Formula, Space group, System, Functional, Remark, "Average phonon-defect relaxation rate 1/τ at 2 THz, force-constant change only [ns⁻¹]", "Average phonon-defect relaxation rate 1/τ at 3 THz, force-constant change only [ns⁻¹]", "Average phonon-defect relaxation rate 1/τ at 4 THz, force-constant change only [ns⁻¹]", "Average phonon-defect relaxation rate 1/τ at 6 THz, force-constant change only [ns⁻¹]", "Average phonon-defect relaxation rate 1/τ at 8 THz, force-constant change only [ns⁻¹]", "Average phonon-defect relaxation rate 1/τ at 12 THz, force-constant change only [ns⁻¹]"
4H-SiC, P63mc, "P on the C site, 4H, C(k) site, q = +1, defect concentration 1×10²⁰ cm⁻³, free-carrier scattering neglected", r2SCAN + T-matrix and Boltzmann transport, this method missed its lab check on dopants that give free carriers; the defect's scattering is probably a little low, 0.023, 0.13, 0.47, 3.6, 52, 56